DFT results

We ran PBEsol on Hf₂ReRh in P4/mmm, No. 123 (at the lattice parameters of Hf₂MnRh) and found that its C13 is 189.7 GPa, its C33 is 425.7 GPa, its C44 is 101.9 GPa, its ν_VRH is 0.323, its longitudinal sound velocity vl (polycrystalline) is 5.002 km s⁻¹ and its shear sound speed (polycrystalline) is 2.558 km s⁻¹.
We ran rSCAN on a 2D slab of Ge₃TeSeS₄ (remark: doubtful) and found that its ionization potential (IP) is 5.98 eV.
When Ge₁₃C in I4̄m2, No. 119 is calculated with PET-OMat-S (machine-learned potential), the modulus of rigidity (Hill average) is 44.17 GPa, the modulus of elasticity (Hill average) is 107.1 GPa, the C11 is 126.9 GPa, the C12 is 21.94 GPa, the C13 is 38.91 GPa and the C33 is 105.9 GPa.
When ordered W₀.₅Mo₀.₅O₃ in Cmmm, No. 65 is calculated with PBEsol (remark: doubtful: the gap is so narrow that the bands may be inverted), the me* is 0.22 m_e.
When Nb₃Mo₃Ni₂ in P4mm, No. 99 is calculated with r2SCAN, the crystallographic density Dx is 9.281 g/cm³, the mean distance to the closest neighbouring atom is 2.639 Å, the lattice parameter a is 4.340 Å, the lattice parameter c is 6.497 Å and the Nb-site bond length averaged over the 12 nearest neighbours is 2.872 Å.
We ran HISS on Ag3NbSe2Te2 in Fmm2 (remark: doubtful) and found that its hole effective mass (harmonic mean over directions) is 0.516 m_e.
We ran r²SCAN+D4 on BiInS₃ in R3m, No. 160 and found that its hole effective mass (harmonic mean over directions) is 0.821 m_e.
We ran PBEsol+DMFT on HfTiAsB in P6₃mc, No. 186 (at the lattice parameters of HfTiAsP) and found that its largest screened d-shell local moment in the paramagnetic phase is 0.055 μB, its maximum short-time (τ = 0) d-shell moment is 1.526 μB and its mass enhancement factor is 1.071.
When Cs2Ca2H2Cl3F in Fmmm is calculated with r²SCAN+SOC, the volume is 25.5 Å³ per atom.
We ran B1WC on CsScMnI₆ in P312, No. 149 and found that its calculated E_gap is 3.11 eV.
We ran r2SCAN on Ti₃Ir₂PdGaAl₂ in Amm2, No. 38 and found that its formation energy from the elements is -0.88 eV/atom.
We ran PBEsol on Li₂SnGeSe₄ in Cm, No. 8 and found that its first-shell ⟨d⟩ at the Se site is 2.542 Å.
We ran HSE06 on Sr₂VNbO₆ in C2/m, No. 12 (ferromagnetic (001) planes stacked antiferromagnetically) and found that its largest single-site spin moment (m_max) is 1.512 μB.
When HfTiTa₂Si₈ in P2, No. 3 is calculated with PBEsol, the calculated E_gap is 0.00 eV.
When C₁₀H₁₄MgN₄O₈ in P1̄, No. 2 (at a pressure of 1 GPa) is calculated with OFR2 (remark: doubtful), the hole effective mass (harmonic mean over directions) is 7.700 m_e.
We ran PBEsol on ruthenium monoboride in P6̄m2, No. 187 (uniaxially strained by -1.6% along [112̄0]) and found that its mean density of states in a window of roughly ±0.2 eV centred on EF is 0.262 states/eV per atom, its mean magnitude of the group velocity on the Fermi surface is 6.847 10⁵ m/s, its strain energy per atom is 4.069 meV/atom and its uniaxial normal stress (compression negative) is -8.221 GPa.
We ran PBEsol on Ca4SnTe5 in I4/mmm and found that its formation energy from the elements is -1.37 eV/atom.
We ran PET-OMat-S (machine-learned potential) on TaNbCr₂Mo₂ in Imm2, No. 44 (remark: without LO-TO splitting) and found that its ω_max(Γ) is 366 cm⁻¹.
We ran LDA on Mg5PbSSe5 in R3 and found that its Debye characteristic temperature from elastic data is 187.8 K.
When Cd₂Ti₂SnO₈ in C2/m, No. 12 is calculated with PBEsol, the me* is 0.44 m_e.
When Y₃Sc₃C₂ in C2/m, No. 12 (C2/m-ordered, unlike-pair fraction 61%) is calculated with HSE06, the mean density of states in a window of roughly ±0.2 eV centred on EF is 0.798 states/eV per atom.
When Ca2Ga6SiGe in Amm2 is calculated with PBEsol, the formation energy from the elements is -0.32 eV/atom.
We ran LDA on Ti₂VSi₃ in Amm2, No. 38 (biaxially strained by -1% in the (010) plane) and found that its mean density of states in a window of roughly ±0.2 eV centred on EF is 0.653 states/eV per atom, its strain energy per atom is 1.915 meV/atom and its average in-plane stress (tensile positive) is -2.279 GPa.
When Ba₃CaPb₂O₉ in P3̄m1, No. 164 is calculated with r2SCAN, the mean density of states in a window of roughly ±0.4 eV centred on EF is 0.846 states/eV per atom.